DFT results

Task: estimate the PBEsol on r2SCAN geometries result for vacancy-assisted Mn migration in AlCTa2 (space group P6_3/mmc, No. 194) (on Al's site, paired with a vacancy of Al) (remark: the same calculation in r2SCAN missed its lab check; diffusion in real samples may be far faster).
Answer: activation energy of diffusion with equilibrium vacancies (against bulk Al) 3.97 eV

Q: What does r²SCAN give for vacancy-assisted Pd migration in Al3Ru2 (space group I4/mmm, No. 139) (on Ru's site, paired with a vacancy of Ru, rich limits set by the pure elements or spontaneous vacancies, ignoring other compounds) (remark: this method missed its lab check; an upper bound; diffusion in real samples may be far faster)?
A: The activation energy of diffusion with equilibrium vacancies (Ru-rich) is 5.81 eV and the activation energy of diffusion with equilibrium vacancies (Al-rich) is 3.90 eV.

Task: estimate the r²SCAN result for vacancy-assisted Y migration in AlRu (space group Pm-3m, No. 221) (on Al's site, paired with a vacancy of Al, rich limits set by the pure elements or spontaneous vacancies, ignoring other compounds) (remark: this method missed its lab check; a structure wasn't relaxed in its final electronic state; an upper bound; the vacancy wasn't relaxed in its final electronic state; diffusion in real samples may be far faster).
Answer: activation energy of diffusion with equilibrium vacancies (Ru-rich) 5.45 eV and activation energy of diffusion with equilibrium vacancies (Al-rich) 6.88 eV

Q: What does PBEsol on r2SCAN geometries give for vacancy-assisted Bi migration in CW2 (space group P-31m, No. 162) (on W's site, paired with a vacancy of W, rich limits set by the pure elements or spontaneous vacancies, ignoring other compounds) (remark: the same calculation in r2SCAN missed its lab check; diffusion in real samples may be far faster)?
A: The activation energy of diffusion with equilibrium vacancies (W-rich) is 3.95 eV and the activation energy of diffusion with equilibrium vacancies (C-rich) is 3.85 eV.

Q: What does PBEsol on r2SCAN geometries give for vacancy-assisted Ti migration in IrO2 (space group P4_2/mnm, No. 136) (on Ir's site, paired with a vacancy of Ir, rich limits set by the pure elements or spontaneous vacancies, ignoring other compounds) (remark: the same calculation in r2SCAN missed its lab check; a lower path may be missing; diffusion in real samples may be far faster)?
A: The activation energy of diffusion with equilibrium vacancies (Ir-rich) is 7.57 eV and the activation energy of diffusion with equilibrium vacancies (O-rich) is 4.92 eV.

Q: What does r²SCAN give for Ir migration by the vacancy mechanism in Ta2N (space group P-31m) (on Ta's site, paired with a vacancy of Ta, rich limits set by the pure elements or spontaneous vacancies, ignoring other compounds) (remark: this method missed its lab check; diffusion in real samples may be far faster)?
A: The activation energy of diffusion with equilibrium vacancies (Ta-rich) is 5.36 eV and the activation energy of diffusion with equilibrium vacancies (N-rich) is 3.82 eV.

Task: estimate the RPBE on r2SCAN geometries result for Ge migration by the vacancy mechanism in ZrC (space group Fm-3m) (on C's site, paired with a vacancy of C, rich limits set by the pure elements or spontaneous vacancies, ignoring other compounds) (remark: the same calculation in r2SCAN missed its lab check; diffusion in real samples may be far faster).
Answer: activation energy of diffusion with equilibrium vacancies (Zr-rich) 2.62 eV and activation energy of diffusion with equilibrium vacancies (C-rich) 3.50 eV

Q: What does PBEsol on r2SCAN geometries give for vacancy-assisted K migration in IrSi (space group Pnma, No. 62) (on Si's site, paired with a vacancy of Si, axes b < a < c, rich limits set by the pure elements or spontaneous vacancies, ignoring other compounds) (remark: the same calculation in r2SCAN missed its lab check; the whole cell distorts, so it may depend on the cell's size; may not be converged with the cell's size; an upper bound; diffusion in real samples may be far faster)?
A: The activation energy of diffusion with equilibrium vacancies (Ir-rich) is 2.56 eV and the activation energy of diffusion with equilibrium vacancies (Si-rich) is 4.01 eV.

Q: What does optB86b-vdW on r2SCAN geometries give for Zn migration by the vacancy mechanism in VN (space group P-6m2) (on V's site, paired with a vacancy of V, rich limits set by the pure elements or spontaneous vacancies, ignoring other compounds) (remark: the same calculation in r2SCAN missed its lab check; a structure wasn't relaxed in its final electronic state; diffusion in real samples may be far faster)?
A: The activation energy of diffusion with equilibrium vacancies (V-rich) is 6.84 eV and the activation energy of diffusion with equilibrium vacancies (N-rich) is 4.11 eV.

Q: What does optB86b-vdW on r2SCAN geometries give for vacancy-assisted Ru migration in Al3Ni2 (space group P-3m1, No. 164) (on Al's site, paired with a vacancy of Al, rich limits set by the pure elements or spontaneous vacancies, ignoring other compounds) (remark: the same calculation in r2SCAN missed its lab check; diffusion in real samples may be far faster)?
A: The activation energy of diffusion with equilibrium vacancies (Ni-rich) is 2.89 eV and the activation energy of diffusion with equilibrium vacancies (Al-rich) is 3.92 eV.

Task: estimate the PBEsol on r2SCAN geometries result for vacancy-assisted Ga migration in W (space group Pm-3n, No. 223) (on W's site, paired with a vacancy of W) (remark: the same calculation in r2SCAN missed its lab check on differences between solutes).
Answer: activation energy of diffusion with equilibrium vacancies 6.35 eV and activation energy of diffusion at a fixed vacancy concentration 2.60 eV

Task: estimate the RPBE on r2SCAN geometries result for vacancy-assisted Mg migration in Si2Zr (space group Cmcm, No. 63) (on Si's site, paired with a vacancy of Si, axes c < a < b, rich limits set by the pure elements or spontaneous vacancies, ignoring other compounds) (remark: the same calculation in r2SCAN missed its lab check; diffusion in real samples may be far faster).
Answer: activation energy of diffusion with equilibrium vacancies (Zr-rich) 1.16 eV and activation energy of diffusion with equilibrium vacancies (Si-rich) 1.99 eV

Task: estimate the PBEsol on r2SCAN geometries result for vacancy-assisted Pt migration in RhSi (space group Pnma, No. 62) (on Si's site, paired with a vacancy of Si, axes b < a < c, rich limits set by the pure elements or spontaneous vacancies, ignoring other compounds) (remark: the same calculation in r2SCAN missed its lab check; an upper bound; diffusion in real samples may be far faster).
Answer: activation energy of diffusion with equilibrium vacancies (Rh-rich) 1.75 eV and activation energy of diffusion with equilibrium vacancies (Si-rich) 3.52 eV

Q: What does optB86b-vdW on r2SCAN geometries give for vacancy-assisted Ir migration in CTa (space group Fm-3m, No. 225) (on Ta's site, paired with a vacancy of Ta, rich limits set by the pure elements or spontaneous vacancies, ignoring other compounds) (remark: the same calculation in r2SCAN missed its lab check; diffusion in real samples may be far faster)?
A: The activation energy of diffusion with equilibrium vacancies (Ta-rich) is 7.45 eV and the activation energy of diffusion with equilibrium vacancies (C-rich) is 6.85 eV.

Q: What does r²SCAN give for migration of the Ni_{Ti}–V_{Ti} pair in CNTi2 (space group I4_1/amd, No. 141) (an ordered alloy) (remark: this method missed its lab check; diffusion in real samples may be far faster)?
A: The activation energy of diffusion with equilibrium vacancies (against bulk Ti) is 9.13 eV.

Task: estimate the RPBE on r2SCAN geometries result for vacancy-assisted Au migration in CW (space group P-6m2, No. 187) (on C's site, paired with a vacancy of C, rich limits set by the pure elements or spontaneous vacancies, ignoring other compounds) (remark: the same calculation in r2SCAN missed its lab check; an upper bound; diffusion in real samples may be far faster).
Answer: activation energy of diffusion with equilibrium vacancies (W-rich) 4.96 eV and activation energy of diffusion with equilibrium vacancies (C-rich) 5.36 eV

Task: estimate the RPBE on r2SCAN geometries result for Ta migration by the vacancy mechanism in V2N (space group P-31m) (on V's site, paired with a vacancy of V, rich limits set by the pure elements or spontaneous vacancies, ignoring other compounds) (remark: the same calculation in r2SCAN missed its lab check; diffusion in real samples may be far faster).
Answer: activation energy of diffusion with equilibrium vacancies (V-rich) 4.96 eV and activation energy of diffusion with equilibrium vacancies (N-rich) 3.69 eV

Q: What does optB86b-vdW on r2SCAN geometries give for vacancy-assisted Ti migration in Pd2Si (space group P-62m, No. 189) (on Pd's site, paired with a vacancy of Pd, rich limits set by the pure elements or spontaneous vacancies, ignoring other compounds) (remark: the same calculation in r2SCAN missed its lab check; diffusion in real samples may be far faster)?
A: The activation energy of diffusion with equilibrium vacancies (Pd-rich) is 3.00 eV and the activation energy of diffusion with equilibrium vacancies (Si-rich) is 1.99 eV.

Task: estimate the RPBE on r2SCAN geometries result for vacancy-assisted Co migration in AlSc (space group Pm-3m, No. 221) (on Al's site, paired with a vacancy of Al, rich limits set by the pure elements or spontaneous vacancies, ignoring other compounds) (remark: the same calculation in r2SCAN missed its lab check; the whole cell distorts, so it may depend on the cell's size; an upper bound; diffusion in real samples may be far faster).
Answer: activation energy of diffusion with equilibrium vacancies (Sc-rich) 2.65 eV and activation energy of diffusion with equilibrium vacancies (Al-rich) 3.51 eV

Task: estimate the optB86b-vdW on r2SCAN geometries result for vacancy-assisted Ge migration in Al2Pt (space group Fm-3m, No. 225) (on Al's site, paired with a vacancy of Al, rich limits set by the pure elements or spontaneous vacancies, ignoring other compounds) (remark: the same calculation in r2SCAN missed its lab check; diffusion in real samples may be far faster).
Answer: activation energy of diffusion with equilibrium vacancies (Pt-rich) 1.96 eV and activation energy of diffusion with equilibrium vacancies (Al-rich) 3.29 eV

Q: What does r²SCAN give for vacancy-assisted Na migration in Ni2Si (space group Pnma, No. 62) (on Ni's site, paired with a vacancy of Ni, axes b < a < c, rich limits set by the pure elements or spontaneous vacancies, ignoring other compounds) (remark: this method missed its lab check; diffusion in real samples may be far faster)?
A: The activation energy of diffusion with equilibrium vacancies (Ni-rich) is 2.38 eV and the activation energy of diffusion with equilibrium vacancies (Si-rich) is 1.59 eV.

Q: What does RPBE on r2SCAN geometries give for vacancy-assisted K migration in NTa (space group P-6m2, No. 187) (on Ta's site, paired with a vacancy of Ta, rich limits set by the pure elements or spontaneous vacancies, ignoring other compounds) (remark: the same calculation in r2SCAN missed its lab check; a structure wasn't relaxed in its final electronic state; diffusion in real samples may be far faster)?
A: The activation energy of diffusion with equilibrium vacancies (Ta-rich) is 5.75 eV and the activation energy of diffusion with equilibrium vacancies (N-rich) is 3.86 eV.

Q: What does optB86b-vdW on r2SCAN geometries give for vacancy-assisted Ca migration in NNb (space group P-6m2, No. 187) (on Nb's site, paired with a vacancy of Nb, rich limits set by the pure elements or spontaneous vacancies, ignoring other compounds) (remark: the same calculation in r2SCAN missed its lab check; a structure wasn't relaxed in its final electronic state; diffusion in real samples may be far faster)?
A: The activation energy of diffusion with equilibrium vacancies (Nb-rich) is 6.07 eV and the activation energy of diffusion with equilibrium vacancies (N-rich) is 3.40 eV.

Task: estimate the RPBE on r2SCAN geometries result for vacancy-assisted Al migration in Au (space group Fm-3m, No. 225) (on Au's site, paired with a vacancy of Au) (remark: the same calculation in r2SCAN missed its lab check on differences between solutes).
Answer: activation energy of diffusion with equilibrium vacancies 0.58 eV and activation energy of diffusion at a fixed vacancy concentration 0.29 eV

Q: What does r²SCAN give for vacancy-assisted Ta migration in NNb2 (space group P-31m, No. 162) (on Nb's site, paired with a vacancy of Nb, rich limits set by the pure elements or spontaneous vacancies, ignoring other compounds) (remark: this method missed its lab check; diffusion in real samples may be far faster)?
A: The activation energy of diffusion with equilibrium vacancies (Nb-rich) is 6.37 eV and the activation energy of diffusion with equilibrium vacancies (N-rich) is 4.79 eV.

Q: What does PBEsol on r2SCAN geometries give for Pd migration by the vacancy mechanism in MoN (space group Pnma) (on Mo's site, paired with a vacancy of Mo, axes b < c < a, rich limits set by the pure elements or spontaneous vacancies, ignoring other compounds) (remark: the same calculation in r2SCAN missed its lab check; the perfect host can distort, which makes this less sure; a structure wasn't relaxed in its final electronic state; diffusion in real samples may be far faster)?
A: The activation energy of diffusion with equilibrium vacancies (Mo-rich) is 3.78 eV and the activation energy of diffusion with equilibrium vacancies (N-rich) is 2.71 eV.

Task: estimate the PBEsol on r2SCAN geometries result for vacancy-assisted K migration in NiSi2 (space group Fm-3m, No. 225) (on Si's site, paired with a vacancy of Si, rich limits set by the pure elements or spontaneous vacancies, ignoring other compounds) (remark: the same calculation in r2SCAN missed its lab check; diffusion in real samples may be far faster).
Answer: activation energy of diffusion with equilibrium vacancies (Ni-rich) 0.48 eV and activation energy of diffusion with equilibrium vacancies (Si-rich) 1.15 eV

Q: What does r²SCAN give for Na migration by the vacancy mechanism in NbC (space group Fm-3m) (on Nb's site, paired with a vacancy of Nb, rich limits set by the pure elements or spontaneous vacancies, ignoring other compounds) (remark: this method missed its lab check; an upper bound; diffusion in real samples may be far faster)?
A: The activation energy of diffusion with equilibrium vacancies (Nb-rich) is 7.81 eV and the activation energy of diffusion with equilibrium vacancies (C-rich) is 7.75 eV.

Task: estimate the PBEsol on r2SCAN geometries result for vacancy-assisted Ti migration in B2Hf (space group P6/mmm, No. 191) (on Hf's site, paired with a vacancy of Hf, rich limits set by the pure elements or spontaneous vacancies, ignoring other compounds) (remark: the same calculation in r2SCAN missed its lab check; may not be converged with the cell's size; diffusion in real samples may be far faster).
Answer: activation energy of diffusion with equilibrium vacancies (Hf-rich) 11.51 eV and activation energy of diffusion with equilibrium vacancies (B-rich) 8.28 eV

Task: estimate the RPBE on r2SCAN geometries result for Nb migration by the vacancy mechanism in Mo2C (space group Pbcn) (on Mo's site, paired with a vacancy of Mo, axes a < c < b, rich limits set by the pure elements or spontaneous vacancies, ignoring other compounds) (remark: the same calculation in r2SCAN missed its lab check; diffusion in real samples may be far faster).
Answer: activation energy of diffusion with equilibrium vacancies (Mo-rich) 5.01 eV and activation energy of diffusion with equilibrium vacancies (C-rich) 4.74 eV

Q: What does r²SCAN give for vacancy-assisted Pd migration in CHf (space group Fm-3m, No. 225) (on C's site, paired with a vacancy of C, rich limits set by the pure elements or spontaneous vacancies, ignoring other compounds) (remark: this method missed its lab check; diffusion in real samples may be far faster)?
A: The activation energy of diffusion with equilibrium vacancies (Hf-rich) is 3.59 eV and the activation energy of diffusion with equilibrium vacancies (C-rich) is 5.03 eV.

Q: What does r²SCAN give for vacancy-assisted Rh migration in AlOs (space group Pm-3m, No. 221) (on Os's site, paired with a vacancy of Os, rich limits set by the pure elements or spontaneous vacancies, ignoring other compounds) (remark: this method missed its lab check; diffusion in real samples may be far faster)?
A: The activation energy of diffusion with equilibrium vacancies (Os-rich) is 4.30 eV and the activation energy of diffusion with equilibrium vacancies (Al-rich) is 3.42 eV.